Simulation summary

Formula	System	Method	Result
aqueous [FeI(H2O)5]²⁺	octahedral, sextet	ωB97M-V/SMD//B3LYP-D4 with no outer waters	intrinsic atomic orbital charge on Fe 1.82 e; intrinsic atomic orbital charge on the I ligand -0.50 e; mean intrinsic atomic orbital charge per water ligand 0.13 e; intrinsic atomic orbital charge on the most positive H 0.453 e; spin population on Fe 4.28
out-diffusion of carbon at the (110) face of niobium	C areal density 1.6 nm⁻², from the energetically preferred site 2.15–4.3 Å below the surface to that in the top 2.15 Å	BEEF-vdW + harmonic transition-state theory on rescaled rev-vdW-DF2 geometries and vibrations	log10 of the rate constant in s⁻¹ (200 °C) -5.0; log10 of the rate constant in s⁻¹ (300 °C) -1.8; log10 of the rate constant in s⁻¹ (400 °C) 0.4